LaIrPt (Imma) by r2SCAN+rVV10 → average volume per atom 19.2 Å3/atom
Pt₂Si₂Yb (I4/mmm) by N12 → D(E) averaged from about 0.2 eV below to about 0.2 eV above E_F 0.579 states/eV per atom
chalcopyrite BeN₂Si (I-42d), +2% biaxial strain in the (110) plane, other dimensions held by HSE → theoretical direct band gap 4.894 eV
BaGa₃Ru (I4mm) by GGA-PBEsol → frequency of the lowest Γ-point optical mode (negative values denote imaginary frequencies) 74.58 1/cm
AgMgSr₂ (R3m) by LDA → D(E) averaged from about 0.2 eV below to about 0.2 eV above E_F 0.737 states/eV per atom, Fermi-surface average of v_F 4.595 10⁵ m/s
MgZnGaAl2 (I4mm) by r²SCAN → ΔE_f -0.06 eV/atom
NVW (P3m1) by LDA → D(E) averaged from about 0.2 eV below to about 0.2 eV above E_F 0.705 states/eV per atom, Fermi-surface average of v_F 5.087 10⁵ m/s
Ag₄Ga₄Sc₃Zr (C2/m) by GGA-PBEsol → average volume per atom 17.9 Å3/atom
AgCsSe (P4/nmm) by LDA (remark: without LO-TO splitting) → ω_max(Γ) 146 1/cm
GePtS₂Se (C2/m) by r2SCAN+rVV10 → frequency of the lowest Γ-point optical mode (negative values denote imaginary frequencies) 38.92 1/cm
O₄SiZn₂-III, +3% shear strain between [001] and [010] by r²SCAN → strain energy 1.476 meV atom⁻¹, τ_shear 1.274 GPa
BaCaS₃Sr (C2/m) by r²SCAN → theoretical density 3.585 g/cm³, mean NN distance 2.972 Å, cell parameter a 22.31 Å, lattice parameter b 4.278 Å, c-axis lattice parameter 7.437 Å, angle β between the conventional lattice vectors a and c 109.5 degrees
CdMgS₄Zn₂ (P3m1) by r²SCAN → theoretical density 3.776 g/cm³, mean NN distance 2.376 Å, cell parameter a 3.937 Å, c-axis lattice parameter 12.96 Å, average S-site bond length (4 nearest neighbors) 2.420 Å
AgCa (Cmcm) by r²SCAN (remark: without LO-TO splitting) → ω_max(Γ) 176 1/cm
CaZr2Pd2 (I4/mmm) by HSE (remark: without LO-TO splitting) → ω_max(Γ) 212 1/cm
Al₂As₃In₂P (P-4m2) by BEEF-vdW → ΔE_f -0.34 eV/atom